Simulation summary

formula & space group & system & theory & remark & result \\
\hline
Ce-substituted HfO$_2$ (monoclinic, P21/c) with a Ce cation fraction of 6.25% & - & Hf$_{30}$Ce$_2$O$_{64}$ SQS supercell, one configuration, matched to the polar phase's (001) plane at +2% biaxial strain, own lowest-energy orientation & r2SCAN+rVV10 & - & average Born effective charge of Ce 5.42 e; average Born effective charge of Hf 5.17 e; average Born effective charge of O -2.59 e \\
the gas-phase dissociative electron attachment e⁻ + SiF2 → SiF + F⁻ & - & - & ωB97M-V//ωB97X-D3(BJ) & not checked against measurements & E$_{th}$ (thermochemical, 0 K) 3.33 eV \\
hexagonal Ni$_3$Sn & P6$_3$/mmc & - & r2SCAN + SOC + Boltzmann transport & the same calculation in r2SCAN missed its lab check & a-axis phonon-limited resistivity at 673 K 41.2 μΩ cm; phonon-limited electrical resistivity along c at 673 K 16.6 μΩ cm; direction-averaged phonon-limited resistivity at 673 K 27.6 μΩ cm \\
clean NiAl(110) & - & surface Al atom (bonded to 6 Ni and 4 Al, and to O of the adsorbate; 0.1 Å above the adsorbate-free surface's top heavy atom; one of 2 alike) beside intact adsorbed CF3COOH, areal coverage of 1.08 per square nanometer & PBEsol ΔSCF on r2SCAN+rVV10 geometries & its lab check passed, but had no case like this; its calibration, in a metal, may not carry over & Al 2p3/2 core-level binding energy (CLBE, Fermi-level reference, aligned to one measured peak) 72.70 eV \\
wurtzite GaN alloyed with Ca and Hf at 4.17% and 4.17% of the cation sites, respectively & - & unstressed single-domain crystal, disorder represented by a single Ga$_{44}$Ca$_2$Hf$_2$N$_{48}$ quasirandom cell & DFT-PBEsol & not checked against measurements & stress-form piezoelectric constant (e33) 0.95 C/m²; stress-form piezoelectric constant (e31) -0.45 C/m²; stress-form piezoelectric constant (e15) -0.29 C/m²; e31,f piezoelectric coefficient of a substrate-clamped film -0.75 C/m² \\
reaction RuH2(PF3)4(g) + SiH3N(CH3)2(g) → RuSi(s) + 4 PF3(g) + CH3NCH2(g) + 3 H2(g) & - & - & optB88-vdW//rev-vdW-DF2 & this method missed its lab check, putting depositions too far uphill & ZPE-uncorrected reaction energy (electronic energies only) 2.43 eV; ΔG at 200 °C with each gas at 1 bar -2.11 eV; ΔG at 300 °C with each gas at 1 bar -2.95 eV; ΔG at 400 °C with each gas at 1 bar -3.77 eV \\
NH$_3$ adlayer on the Ir(111) surface & - & in-plane cell area 1.03 nm² & rev-vdW-DF2 & - & eΦ at an adsorbate coverage of 3.9 per nm² 2.85 eV; adsorbate Bader charge, averaged over the adlayer, at 3.9 adsorbates/nm² 0.14 e; eΦ at an adsorbate coverage of 4.8 per nm² 2.62 eV; adsorbate Bader charge, averaged over the adlayer, at 4.8 adsorbates/nm² 0.10 e; eΦ at an adsorbate coverage of 5.8 per nm² 2.46 eV; adsorbate Bader charge, averaged over the adlayer, at 5.8 adsorbates/nm² 0.07 e \\
W(110) (clean surface) & - & tetrakis(dimethylamido)molybdenum adsorbed, A = 1.13 nm² per cell & RPBE//r2SCAN+rVV10 & not checked against measurements; a lower, reacted state exists; the adsorbed molecule has a nearly broken bond & non-dissociative adsorption energy (negative if bound) -0.71 eV \\